## N-for-Si substitution near the Si₄O₅N₂/Si(001) interface, 3.9 Å from interface 1 on the Si side
HISS results
remark: one site in one model; shallow levels aren't counted
preferred charge state for a Fermi level at the Si valence-band edge: 1 e
equilibrium defect charge for the Fermi level at EC of Si: -1 e

## N on Si's site with added H near the interface of nitrided SiO2 on Si(001), 2.6 Å from interface 1 on the Si side
HSE06 results
remark: one site in one model; shallow levels aren't counted; the passivant doesn't stay bonded at the defect; includes a wider rearrangement of the stack
preferred charge state for a Fermi level at the Si valence-band edge: 1 e
equilibrium defect charge for the Fermi level at EC of Si: -1 e